First-principles data

| Formula | Symmetry | Method | Remark | ΔE_mix vs. I4/m Na4IrO4 and I4/m Na4PtO4 [meV per atom] |
|---|---|---|---|---|
| Na8IrPtO8 | P4/m | r2SCAN | doubtful: it includes the strain energy of another functional's geometry | -9.087 |